Simulation summary

* MoSi2N4/MoSTe van der Waals heterostructure: r²SCAN+rVV10 binding energy 19.17 meV/Å², spacing 3.604 Å, interface dipole -0.132 eV
* hexagonal CdS (10-10)/Ge (111) heterostructure: r²SCAN+rVV10 with HSE06 band edges valence offset (film less substrate) -2.07 eV, conduction offset (film less substrate) -0.55 eV; vs experiment: the interface of Ge with CdS: valence band offset = 1.73 eV (Ge's edge is the higher, no intralayer), conduction band offset = 0 eV (in size, amorphous Ge on cleaved CdS, photoemission)
* β-Ga2O3/β-Ga0.75Al1.25O3 heterojunction (substrate: β-Al0.25Ga1.75O3(001)): a dielectric-dependent hybrid + SOC (remark: this method failed a lab check: barrier for holes) hole barrier from the first layer into the second 0.194 eV
* GaSe/MgAl2S4 van der Waals heterostructure: r²SCAN+rVV10 with HSE06 band edges electron barrier from the lower sheet into the upper -0.422 eV
* P-4m2 InGaAs2(112) [zincblende (110)] on F-43m CuBr(110): r²SCAN+rVV10 (remark: not checked against measurements) valence offset (film less substrate) -0.11 eV, conduction offset (film less substrate) -0.74 eV
* NbIr3 in contact with 3C-SiC (110): r²SCAN interface energy 1.99 J/m²
* ScRh3 (110)/ZnGeAs2 (110): r²SCAN+rVV10 (remark: this method failed a lab check: work of separation) work of separation 3.34 J/m²
* ScAl3 in contact with BeTe (110): r²SCAN with HSE06 band edges (remark: this method failed its lab check) electron barrier 2.17 eV, hole barrier 0.23 eV
* 4H-SiC channel with an a-Al0.5Hf0.5O1.5N0.17 dielectric: dielectric-dependent PBE0 (remark: a learned potential made the glass) theoretical insulator gap 5.746 eV
* I4/mmm SrO2(001) on I-42m Cu2CdSiTe4(110): r²SCAN+rVV10 with HSE06 band edges valence offset (film less substrate) -1.90 eV, conduction offset (film less substrate) 1.66 eV
* Ir2Si in contact with Si (110), with interfacial S: r²SCAN interface energy -0.40 J/m²
* ScN (100)/KNdTe2 (10-14) heterostructure: r²SCAN+rVV10 with HSE06 band edges (remark: 4f levels left out) valence offset (film less substrate) -0.20 eV, conduction offset (film less substrate) -0.87 eV